DFT results

Calculations on Cd4B6O13 in I-43m with r2SCAN with spin–orbit coupling yield a SOC-induced valence-band spin splitting of 0.00 meV and a spin splitting of the conduction band of 0.00 meV.
Calculations on Ca₂Au₃In in Fmmm, No. 69 with r²SCAN yield a real part of the dielectric function at 633 nm of -10 and an imaginary part of the relative permittivity at 633 nm of 10.
Calculations on FeNi in I4₁/amd, No. 141 with r²SCAN yield an average partial charge on iron by Bader partitioning of 0.32 e and an average partial charge on nickel by Bader partitioning of -0.32 e.
With r2SCAN+rVV10, we obtain for Cs₂YP₂S₇ in C2, No. 5 an average Bader volume of Cs of 36.8 Å³, an average Bader volume of Y of 15.0 Å³, an average Bader volume of P of 10.2 Å³ and an average Bader volume of S of 30.3 Å³.
With r²SCAN, we obtain for La3NiIr in C2/m a La 5d orbital occupancy per atom of 2.1, an EF-referenced center of mass of the occupied La 5d partial DOS of -2.01 eV, a La 4f orbital occupancy per atom of 0.2, an EF-referenced center of mass of the occupied La 4f partial DOS of -2.00 eV, a Ni 3d orbital occupancy per atom of 8.9 and an EF-referenced center of mass of the occupied Ni 3d partial DOS of -1.94 eV.
Calculations on Li₂SnF₆ (lithium hexafluorostannate) in P4₂/mnm, No. 136 with r²SCAN yield a density of states effective mass for electrons of 0.80 m_0, an effective conduction band density of states (300 K) of 1.8e+19 cm⁻³, a gap to the next-higher conduction band of 0.86 eV, an effective hole mass of 3.8 m_0, a hole DOS mass mdh of 3.4 m_0 and a valence band effective density of states Nv at 300 K of 1.6e+20 cm⁻³.
Calculations on Y₂IrAuAl₄ in Amm2, No. 38 with r²SCAN yield a formation enthalpy of -0.85 eV/atom.
With r2SCAN shifted to the HSE06 gap, we obtain for K3In2RhO6 in C2/m a n(589 nm, E ⊥ ab) of 1.94, a refractive index for 589 nm light polarised parallel to the a-axis of 2.11 and a RI at 589 nm (along b) of 2.11.
Calculations on La₅Ga₂Ge₅ in C2/m, No. 12 with r²SCAN yield an Im ε_inter at ħω = 0.5 eV of 46, an Im ε_inter at ħω = 0.75 eV of 34, an Im ε_inter at ħω = 1 eV of 28, an Im ε_inter at ħω = 1.25 eV of 27, an Im ε_inter at ħω = 1.5 eV of 26 and an Im ε_inter at ħω = 2 eV of 20.
With r²SCAN, we obtain for Zr₂CuZn₁₆ in R3m, No. 160 an Im ε_inter at ħω = 0.5 eV of 62, an Im ε_inter at ħω = 0.75 eV of 56, an Im ε_inter at ħω = 1 eV of 35, an Im ε_inter at ħω = 1.25 eV of 25, an Im ε_inter at ħω = 1.5 eV of 25 and an Im ε_inter at ħω = 2 eV of 23.
Calculations on K₂BeCl₄ in P2₁/m, No. 11 with r2SCAN+rVV10 yield an average Bader volume of K of 20.8 Å³, an average Bader volume of Be of 1.8 Å³ and an average Bader volume of Cl of 33.0 Å³.
With r²SCAN, we obtain for DyCo₃Ga₂ in P6/mmm, No. 191 a smallest cobalt–cobalt separation d_min of 2.40 Å, a shortest Co–Ga bond length of 2.45 Å and a shortest Dy–Co bond length of 2.81 Å.
With r²SCAN, we obtain for Zr₄C₂SbTe in P6̄m2, No. 187 a zz component of the Te electric-field-gradient tensor in its principal axis system of 10.7 ×10²¹ V/m² and an EFG asymmetry (Te) of 0.00.
With r²SCAN, we obtain for Ti₂FeGa in P4/mmm, No. 123 a wavelength of the dip in reflectivity of 460 nm and a reflectivity at the dip of 50 %.
With r2SCAN+rVV10 shifted to the HSE06 gap, we obtain for C₁₉H₁₃Cl₂NO₂S in P1̄, No. 2 a refractive index extrapolated to infinite wavelength of 1.78, an optical dielectric constant of 3.18, an index of refraction at 589 nm of 1.82, a zero-frequency electronic birefringence Δn(0) of 0.216, a 589 nm birefringence of 0.239 and an Abbe's number of 26.
With r²SCAN, we obtain for YbNi₄Au in F4̄3m, No. 216 an abs(m_spin) on Yb (SOC) of 0.33 Bohr magnetons, an abs(m_spin) on Ni (SOC) of 0.46 Bohr magnetons and a total spin magnetic moment with spin-orbit coupling of 1.90 μB per formula unit.
With r2SCAN+rVV10, we obtain for C30H32N2O2S2Si2 in P-1 an effective mass of electrons of 4.30 m_0.
Calculations on NaPbB5O9 in P21/c with r2SCAN shifted to the HSE06 gap with spin–orbit coupling yield a n (λ = 589 nm, E nearly ⊥ ab) of 1.70, a RI at 589 nm (along b) of 1.74 and a refractive index at 589 nm in a direction 3° from the a axis of 1.75.
With r2SCAN+rVV10, we obtain for RbHgIrCl₆ in P312, No. 149 an electron eff. mass (ab plane) of 1.4 m_0 and an electron effective mass along c of 1.2 m_0.
Calculations on LaSnF₇ in P2₁, No. 4 with r²SCAN yield an energy above the ground-state hull of 6 meV/atom, a cohesive energy per atom of 4.99 eV/atom, a ρ of 4.29 g/cm^3 and a spin-orbit-corrected formation energy per atom of -3.509 eV/atom.
Calculations on Sc₂HfCuAu₂Zn₃ in Amm2, No. 38 with r²SCAN yield a R at λ = 450 nm of 54 %, a R at λ = 550 nm of 57 %, a R at λ = 633 nm of 61 % and a R at λ = 650 nm of 60 %.
As measured, PrAs (Fm-3m) has a density of 6.606 g/cm³ (NaCl type). With r2SCAN+rVV10, we obtain for PrAs in Fm-3m a shear modulus of 50.3 GPa, a modulus of elasticity in tension of 123 GPa, a Poisson coefficient of 0.23, a ρ of 6.42 g/cm^3, a modulus of hydrostatic compression of 75.6 GPa and a Ranganathan–Ostoja-Starzewski anisotropy index of 0.80.
Calculations on FrSc(CO₃)₂ in C2/c, No. 15 with r²SCAN yield a density of states effective mass for electrons of 1.1 m_0, an effective conduction band density of states (300 K) of 3e+19 cm⁻³, a gap to the next-higher conduction band of 0.17 eV, an effective hole mass of 4.6 m_0, a hole DOS mass mdh of 9.3 m_0 and a valence band effective density of states Nv at 300 K of 7.2e+20 cm⁻³.
With r2SCAN+rVV10, we obtain for Ca₂LaYTe₄ in P2/m, No. 10 a width of the hyperbolic region of 0.00 eV and an average interband contribution to Im(ε) in the 800–2500 nm range of 3.1.
With r2SCAN+rVV10, we obtain for ZnIn₂TeS₃ in P1, No. 1 an elastic constant C24 of -6.1 GPa, an elastic constant C25 of 1.4 GPa, an elastic constant C26 of 5.3 GPa, an elastic constant C34 of -6.6 GPa, an elastic constant C35 of -6.3 GPa and an elastic constant C36 of 1.1 GPa.
Calculations on Ca₅Si₂Te₂ in Cmce, No. 64 with r2SCAN+rVV10 yield a density of states effective mass for electrons of 2.9 m_0, an effective conduction band density of states (300 K) of 1.3e+20 cm⁻³, a gap to the next-higher conduction band of 0.00 eV, an effective hole mass of 3.4 m_0, a hole DOS mass mdh of 10 m_0 and a valence band effective density of states Nv at 300 K of 8e+20 cm⁻³.
Calculations on La9Al3O2 in P-3m1 with r²SCAN yield a R at λ = 450 nm of 60 %, a R at λ = 550 nm of 59 %, a R at λ = 633 nm of 64 % and a R at λ = 650 nm of 65 %.
With r2SCAN+rVV10, we obtain for WF6 in Pnma a W 5d orbital occupancy per atom of 2.7, a DOS-weighted average of E − E_VBM over occupied W 5d states of -3.48 eV, a F 2p orbital occupancy per atom of 5.4 and a DOS-weighted average of E − E_VBM over occupied F 2p states of -1.42 eV.
With r2SCAN+U, we obtain for Mn₃(P₂O₇)₂ in P1̄, No. 2 a volume of 13.1 A^3/atom.
With r²SCAN, we obtain for Ca₇Tl₃N₂ in Cmmm, No. 65 a plasma frequency of 3.18 eV, a Fermi-surface rms average of vF of 4.83 ×10⁵ m/s, a ρ0λ product of 24.4 ×10⁻¹⁶ Ω m², a lowest Drude plasma frequency of 1.84 eV, a ħω_p (max) of 4.41 eV and a product of bulk resistivity and mean free path (ρ0λ) along the optimal axis of 14.3 ×10⁻¹⁶ Ω m².
With r2SCAN+rVV10, we obtain for KCu₂TcCl₈ in P1̄, No. 2 a density of states effective mass for electrons of 6.6 m_0, an effective conduction band density of states (300 K) of 4.2e+20 cm⁻³, a splitting between the lowest CB and the next like-spin CB of 0.73 eV, an effective hole mass of 7.8 m_0, a hole DOS mass mdh of 7.7 m_0 and a valence band effective density of states Nv at 300 K of 5.3e+20 cm⁻³.
With r2SCAN+rVV10, we obtain for K₂PbSnS₄ in Pmn2₁, No. 31 a K 3p orbital occupancy per atom of 6.0, a DOS-weighted average of E − E_VBM over occupied K 3p states of -12.77 eV, a Pb 6s orbital occupancy per atom of 1.9, a DOS-weighted average of E − E_VBM over occupied Pb 6s states of -6.73 eV, a Pb 6p orbital occupancy per atom of 1.6 and a Sn 5s orbital occupancy per atom of 1.2.